Calculations on a Zn atom (neighbours O at 1.86, 1.94 and 1.95 Å; nearest metal In at 2.90 Å; 2.14 Å from the defect) at an O vacancy with one H 2.7 Å away (charge 0; as H on metal; the missing O was bonded to 2 In and 1 Zn; the metals nearest to the vacant site are In at 1.7 Å, Zn at 2.1 Å, In at 2.2 Å, In at 3.1 Å and Zn at 3.7 Å) in amorphous In-Zn oxide (In:Zn = 1:1) with HSE06 on r2SCAN geometries (remark: a learned potential made the glass; this form is never the stable one in HSE06) yield an atomic s spin population ρ_s in the PAW sphere of 0.006 electrons, a p-projected spin density integrated over the atomic PAW sphere of 0.015 electrons and a d-orbital spin population in the atom's PAW sphere of 0.013 electrons.
Calculations on an In atom (neighbours O at 2.14, 2.17, 2.18 and 2.18 Å; H at 2.38 Å; nearest metal Zn at 2.75 Å; 2.02 Å from the defect) with the most spin in its sphere at an O vacancy holding one H (charge 0; as H on metal; the missing O was bonded to 3 In and 1 Zn; nearest metals Zn at 1.9 Å, In at 2.0 Å, In at 2.3 Å, In at 2.6 Å and Zn at 3.7 Å) in amorphous In-Ga-Zn oxide (In:Ga:Zn = 1:1:2) with HSE06 on r2SCAN geometries (remark: a learned potential made the glass; it may ionize in a larger cell; this form is never the stable one in HSE06) yield an atomic s spin population ρ_s in the PAW sphere of 0.186 electrons, a p-projected spin density integrated over the atomic PAW sphere of 0.061 electrons and a d-orbital spin population in the atom's PAW sphere of 0.005 electrons.
With r²SCAN, we obtain for an In atom (neighbours O at 2.05, 2.05, 2.05 and 2.07 Å; nearest metal Ga at 3.16 Å; 4.93 Å from the defect) at an O vacancy with one H 3.1 Å away (charge 0; as H on metal; the missing O was bonded to 1 In and 2 Ga; the metals nearest to the vacant site are Ga at 1.9 Å, Ga at 2.2 Å, In at 2.2 Å, Ga at 2.6 Å and Ga at 3.5 Å) in amorphous In-Ga oxide (In:Ga = 1:1) (remark: a learned potential made the glass; it may ionize in a larger cell; this form is never the stable one in HSE06) an atomic s spin population ρ_s in the PAW sphere of 0.003 electrons, a p-projected spin density integrated over the atomic PAW sphere of 0.000 electrons and a d-orbital spin population in the atom's PAW sphere of 0.000 electrons.
With HSE06 on r2SCAN geometries, we obtain for a Ga atom (neighbours O at 1.85, 1.86, 1.87 and 2.06 Å; H at 1.89 Å; nearest metal Ga at 2.81 Å; 1.45 Å from the defect) at an O vacancy holding one H (charge 0; as H on metal; the missing O was bonded to 1 In and 3 Ga; nearest metals Ga at 1.4 Å, Ga at 2.2 Å, In at 2.3 Å, Ga at 2.7 Å and Ga at 3.3 Å) in amorphous In-Ga oxide (In:Ga = 1:2) (remark: a learned potential made the glass; it may ionize in a larger cell; this form is never the stable one in HSE06) an atomic s spin population ρ_s in the PAW sphere of 0.012 electrons, a p-projected spin density integrated over the atomic PAW sphere of 0.017 electrons and a d-orbital spin population in the atom's PAW sphere of 0.012 electrons.
Calculations on an In atom (neighbours O at 2.09, 2.16 and 2.18 Å; H at 1.87 Å; nearest metal In at 3.26 Å; 1.87 Å from the defect) at an O vacancy with one H 3.3 Å away (charge 0; as H on metal; the missing O was bonded to 1 In and 2 Zn; the metals nearest to the vacant site are In at 2.0 Å, In at 2.0 Å, In at 2.6 Å, In at 2.7 Å and In at 3.8 Å) in amorphous ternary oxide containing indium and zinc in a mole ratio of 2 to 1 with LAK on r2SCAN geometries (remark: a learned potential made the glass; it may ionize in a larger cell; this form is never the stable one in HSE06) yield an atomic s spin population ρ_s in the PAW sphere of 0.045 electrons, a p-projected spin density integrated over the atomic PAW sphere of 0.042 electrons and a d-orbital spin population in the atom's PAW sphere of 0.009 electrons.
Calculations on a Ga atom (neighbours O at 1.85, 1.91, 1.92, 1.93 and 2.11 Å; nearest metal Ga at 2.82 Å; 4.23 Å from the defect) at an O vacancy (charge +1; the missing O was bonded to 1 In and 2 Ga; nearest metals In at 2.1 Å, Ga at 2.2 Å, Ga at 2.4 Å, Ga at 2.8 Å and Ga at 2.8 Å) in amorphous ternary oxide containing indium and gallium in a mole ratio of 1 to 5 with r²SCAN (remark: a learned potential made the glass; this form is never the stable one in HSE06) yield an atomic s spin population ρ_s in the PAW sphere of 0.003 electrons, a p-projected spin density integrated over the atomic PAW sphere of 0.001 electrons and a d-orbital spin population in the atom's PAW sphere of 0.001 electrons.
With HSE06 on r2SCAN geometries, we obtain for an H atom (no metal; nearest O at 2.42 and 2.93 Å; H at 0.748 Å) at an O vacancy with two H 2.4 and 2.7 Å away (charge +1; as H2; the missing O was bonded to 1 In, 1 Ga and 1 Zn; the metals nearest to the vacant site are Ga at 2.0 Å, Zn at 2.0 Å, In at 2.9 Å, Ga at 3.1 Å and Ga at 3.2 Å) in amorphous phase of In-Ga-Zn-O with 1:2:1 cation stoichiometry (remark: a learned potential made the glass; this form is never the stable one in HSE06) an atomic s spin population ρ_s in the PAW sphere of 0.001 electrons.
Calculations on an O atom (neighbours In at 2.11 Å (which has 5 O), In at 2.15 Å (5 O), In at 2.19 Å (6 O); 2.65 Å from the defect) at an O vacancy with one H 2.0 Å away (charge 0; as H on metal; the missing O was bonded to 3 In and 1 Zn; the metals nearest to the vacant site are In at 1.9 Å, Ga at 1.9 Å, In at 2.5 Å, In at 3.0 Å and Zn at 3.0 Å) in amorphous phase of In-Ga-Zn-O with 4:1:1 cation stoichiometry with LAK on r2SCAN geometries (remark: a learned potential made the glass; the structure isn't a minimum in HSE06; it may ionize in a larger cell; this form is never the stable one in HSE06) yield an atomic s spin population ρ_s in the PAW sphere of 0.004 electrons and a p-projected spin density integrated over the atomic PAW sphere of 0.073 electrons.
Calculations on a Zn atom (neighbours O at 1.90 and 1.92 Å; H at 1.75 Å; nearest metal Zn at 2.69 Å; 1.54 Å from the defect) at an O vacancy holding one H (charge 0; as H on metal; the missing O was bonded to 1 Ga and 3 Zn; nearest metals Zn at 1.5 Å, Zn at 1.9 Å, Zn at 2.3 Å, Ga at 2.5 Å and In at 3.6 Å) in amorphous In-Ga-Zn oxide (In:Ga:Zn = 1:3:6) with HSE06 on r2SCAN geometries (remark: a learned potential made the glass; it may ionize in a larger cell; this form is never the stable one in HSE06) yield an atomic s spin population ρ_s in the PAW sphere of 0.059 electrons, a p-projected spin density integrated over the atomic PAW sphere of 0.062 electrons and a d-orbital spin population in the atom's PAW sphere of 0.009 electrons.
Calculations on an O atom (neighbours Ga at 1.81 Å (which has 4 O), Ga at 1.88 Å (4 O), In at 2.18 Å (4 O); 3.3 Å from the defect) at an O vacancy with one H 2.4 Å away (charge 0; as H on metal; the missing O was bonded to 2 In and 1 Zn; the metals nearest to the vacant site are In at 1.9 Å, In at 2.3 Å, Zn at 2.4 Å, In at 3.2 Å and Zn at 3.3 Å) in amorphous InGaZnO4 of low density (5.53 g/cm³) with HSE06 on r2SCAN geometries (remark: a learned potential made the glass; this form is never the stable one in HSE06) yield an atomic s spin population ρ_s in the PAW sphere of 0.007 electrons and a p-projected spin density integrated over the atomic PAW sphere of 0.032 electrons.
With LAK on r2SCAN geometries, we obtain for an O atom (neighbours Ga at 1.88 Å (which has 3 O), Ga at 1.90 Å (5 O), Zn at 2.04 Å (5 O); 3.01 Å from the defect) at an O vacancy (charge +1; the missing O was bonded to 2 Ga and 1 Zn; nearest metals Ga at 1.9 Å, Zn at 2.2 Å, Ga at 2.7 Å, Ga at 3.1 Å and Ga at 3.3 Å) in amorphous ternary oxide containing gallium and zinc in a mole ratio of 2 to 1 (remark: a learned potential made the glass; this form is never the stable one in HSE06) an atomic s spin population ρ_s in the PAW sphere of 0.005 electrons and a p-projected spin density integrated over the atomic PAW sphere of 0.059 electrons.
Calculations on an O atom (neighbours Zn at 1.97 Å (which has 5 O), In at 2.20 Å (6 O), In at 2.27 Å (4 O), In at 2.28 Å (5 O); 3.11 Å from the defect) at an O vacancy holding one H (charge 0; as H on metal; the missing O was bonded to 2 In and 2 Zn; nearest metals Zn at 1.9 Å, In at 2.0 Å, In at 2.0 Å, Zn at 2.3 Å and Zn at 3.1 Å) in amorphous In-Ga-Zn oxide (In:Ga:Zn = 5:1:6) with r²SCAN (remark: a learned potential made the glass; it may ionize in a larger cell; this form is never the stable one in HSE06) yield an atomic s spin population ρ_s in the PAW sphere of 0.009 electrons and a p-projected spin density integrated over the atomic PAW sphere of 0.089 electrons.
With LAK on r2SCAN geometries, we obtain for an O atom (neighbours Zn at 1.87 Å (which has 3 O), In at 2.15 Å (5 O), In at 2.20 Å (6 O); 2.97 Å from the defect) at an O vacancy with one H 3.0 Å away (charge 0; as H on metal; the missing O was bonded to 2 Ga and 1 Zn; the metals nearest to the vacant site are Zn at 2.1 Å, In at 2.1 Å, In at 2.5 Å, Ga at 3.2 Å and Ga at 3.6 Å) in amorphous In-Ga-Zn oxide (In:Ga:Zn = 2:3:1) (remark: a learned potential made the glass; this form is never the stable one in HSE06) an atomic s spin population ρ_s in the PAW sphere of 0.011 electrons and a p-projected spin density integrated over the atomic PAW sphere of 0.099 electrons.
Calculations on a Ga atom (neighbours O at 1.87, 1.94, 1.98 and 2.08 Å; H at 1.65 Å; nearest metal Ga at 2.98 Å; 1.65 Å from the defect) at an O vacancy holding one H (charge 0; as H on metal; the missing O was bonded to 3 Ga; nearest metals Ga at 1.8 Å, Ga at 1.9 Å, Ga at 2.5 Å, Ga at 3.0 Å and Zn at 3.0 Å) in amorphous ternary oxide containing gallium and zinc in a mole ratio of 5 to 1 with HSE06 on r2SCAN geometries (remark: a learned potential made the glass; this form is never the stable one in HSE06) yield an atomic s spin population ρ_s in the PAW sphere of 0.023 electrons, a p-projected spin density integrated over the atomic PAW sphere of 0.021 electrons and a d-orbital spin population in the atom's PAW sphere of 0.005 electrons.
With HSE06 on r2SCAN geometries, we obtain for an In atom (neighbours O at 2.03, 2.15, 2.19 and 2.26 Å; H at 1.78 Å; nearest metal Zn at 3.00 Å; 1.78 Å from the defect) at an O vacancy with one H 2.5 Å away (charge 0; as H on metal; the missing O was bonded to 1 In, 1 Ga and 2 Zn; the metals nearest to the vacant site are Ga at 1.8 Å, Zn at 2.1 Å, In at 2.4 Å, Zn at 2.5 Å and Ga at 3.3 Å) in amorphous phase of In-Ga-Zn-O with 1:1:4 cation stoichiometry (remark: a learned potential made the glass; this form is never the stable one in HSE06) an atomic s spin population ρ_s in the PAW sphere of -0.002 electrons, a p-projected spin density integrated over the atomic PAW sphere of 0.002 electrons and a d-orbital spin population in the atom's PAW sphere of 0.003 electrons.
With LAK on r2SCAN geometries, we obtain for an H atom (neighbours Zn at 1.68 Å (which has 3 O), Zn at 1.70 Å (3 O); nearest O at 2.69 and 2.73 Å) at an O vacancy holding one H (charge 0; as H on metal; the missing O was bonded to 1 In, 1 Ga and 2 Zn; nearest metals Zn at 1.8 Å, Ga at 1.9 Å, Zn at 2.1 Å, In at 2.6 Å and Zn at 3.3 Å) in amorphous phase of In-Ga-Zn-O with 4:2:3 cation stoichiometry (remark: a learned potential made the glass; it may ionize in a larger cell; this form is never the stable one in HSE06) an atomic s spin population ρ_s in the PAW sphere of 0.025 electrons.
Calculations on a Ga atom (neighbours O at 1.85, 1.88 and 1.90 Å; H at 2.07 Å; nearest metal Ga at 2.92 Å; 1.83 Å from the defect) with the most spin in its sphere at an O vacancy holding one H (charge 0; as H on metal; the missing O was bonded to 2 Ga and 1 Zn; nearest metals Ga at 1.8 Å, Ga at 1.9 Å, Zn at 2.1 Å, Zn at 3.5 Å and In at 3.7 Å) in amorphous phase of In-Ga-Zn-O with 1:4:1 cation stoichiometry with r²SCAN (remark: a learned potential made the glass; it may ionize in a larger cell; this form is never the stable one in HSE06) yield an atomic s spin population ρ_s in the PAW sphere of 0.138 electrons, a p-projected spin density integrated over the atomic PAW sphere of 0.101 electrons and a d-orbital spin population in the atom's PAW sphere of 0.002 electrons.
Calculations on an H atom (neighbours Zn at 1.62 Å (which has 3 O), Zn at 1.73 Å (3 O); nearest O at 2.55 and 2.76 Å) at an O vacancy holding one H (charge 0; as H on metal; the missing O was bonded to 4 Zn; nearest metals Zn at 1.8 Å, Zn at 1.9 Å, Zn at 2.1 Å, Zn at 2.4 Å and Zn at 3.6 Å) in amorphous ternary oxide containing gallium and zinc in a mole ratio of 1 to 5 with r²SCAN (remark: a learned potential made the glass; this form is never the stable one in HSE06) yield an atomic s spin population ρ_s in the PAW sphere of 0.001 electrons.
Calculations on a Ga atom (neighbours O at 1.86, 1.91 and 1.96 Å; H at 2.02 Å; nearest metal Zn at 2.75 Å; 1.68 Å from the defect) with the most spin in its sphere at an O vacancy holding one H (charge 0; as H on metal; the missing O was bonded to 2 Ga and 2 Zn; nearest metals Ga at 1.7 Å, Ga at 1.9 Å, Zn at 2.2 Å, Zn at 2.4 Å and Zn at 3.5 Å) in amorphous ternary oxide containing gallium and zinc in a mole ratio of 1 to 1 with HSE06 on r2SCAN geometries (remark: a learned potential made the glass; this form is never the stable one in HSE06) yield an atomic s spin population ρ_s in the PAW sphere of 0.115 electrons, a p-projected spin density integrated over the atomic PAW sphere of 0.098 electrons and a d-orbital spin population in the atom's PAW sphere of 0.013 electrons.
With LAK on r2SCAN geometries, we obtain for an In atom (neighbours O at 2.08, 2.13, 2.19 and 2.20 Å; nearest metal Ga at 3.05 Å; 1.87 Å from the defect) with the most spin in its sphere at an O vacancy holding one H (charge 0; as H on metal; the missing O was bonded to 2 In and 1 Zn; nearest metals In at 1.9 Å, Zn at 2.0 Å, In at 2.5 Å, Ga at 3.3 Å and In at 3.5 Å) in amorphous phase of In-Ga-Zn-O with 3:1:1 cation stoichiometry (remark: a learned potential made the glass; it may ionize in a larger cell; this form is never the stable one in HSE06) an atomic s spin population ρ_s in the PAW sphere of 0.126 electrons, a p-projected spin density integrated over the atomic PAW sphere of 0.104 electrons and a d-orbital spin population in the atom's PAW sphere of 0.000 electrons.
Calculations on an In atom (neighbours O at 2.10, 2.12, 2.16, 2.18 and 2.22 Å; nearest metal In at 3.07 Å; 2.37 Å from the defect) at an O vacancy with one H 3.6 Å away (charge 0; as H on metal; the missing O was bonded to 4 In; the metals nearest to the vacant site are In at 2.0 Å, In at 2.2 Å, In at 2.4 Å, In at 2.5 Å and In at 3.5 Å) in amorphous ternary oxide containing indium and zinc in a mole ratio of 5 to 1 with LAK on r2SCAN geometries (remark: a learned potential made the glass; it may ionize in a larger cell; this form is never the stable one in HSE06) yield an atomic s spin population ρ_s in the PAW sphere of 0.003 electrons, a p-projected spin density integrated over the atomic PAW sphere of 0.000 electrons and a d-orbital spin population in the atom's PAW sphere of 0.001 electrons.
Calculations on an H atom (neighbours Ga at 1.54 Å (which has 3 O); nearest O at 2.86 and 2.87 Å) at an O vacancy holding one H (charge 0; as H on metal; the missing O was bonded to 3 Ga; nearest metals Ga at 1.6 Å, Ga at 1.8 Å, Ga at 2.3 Å, Ga at 3.3 Å and Ga at 3.7 Å) in a-Ga2O3 with LAK on r2SCAN geometries (remark: a learned potential made the glass; this form is never the stable one in HSE06) yield an atomic s spin population ρ_s in the PAW sphere of 0.026 electrons.
Calculations on an In atom (neighbours O at 2.02, 2.10, 2.11, 2.12 and 2.33 Å; nearest metal In at 3.09 Å; 4.46 Å from the defect) at an O vacancy (charge +1; the missing O was bonded to 3 In; nearest metals In at 2.2 Å, In at 2.3 Å, In at 2.8 Å, Zn at 3.6 Å and In at 3.7 Å) in amorphous phase of In-Ga-Zn-O with 10:1:1 cation stoichiometry with HSE06 on r2SCAN geometries (remark: a learned potential made the glass; it may ionize in a larger cell; this form is never the stable one in HSE06) yield an atomic s spin population ρ_s in the PAW sphere of 0.003 electrons, a p-projected spin density integrated over the atomic PAW sphere of 0.002 electrons and a d-orbital spin population in the atom's PAW sphere of 0.001 electrons.
Calculations on an In atom (neighbours O at 2.04, 2.09, 2.14, 2.23 and 2.26 Å; nearest metal Zn at 3.03 Å; 3.67 Å from the defect) at an O vacancy with one H 2.4 Å away (charge 0; as H on metal; the missing O was bonded to 2 In and 1 Zn; the metals nearest to the vacant site are In at 1.8 Å, Zn at 1.8 Å, In at 2.4 Å, In at 3.1 Å and Zn at 3.7 Å) in amorphous ternary oxide containing indium and zinc in a mole ratio of 1 to 2 with r²SCAN (remark: a learned potential made the glass; this form is never the stable one in HSE06) yield an atomic s spin population ρ_s in the PAW sphere of 0.001 electrons, a p-projected spin density integrated over the atomic PAW sphere of 0.001 electrons and a d-orbital spin population in the atom's PAW sphere of 0.000 electrons.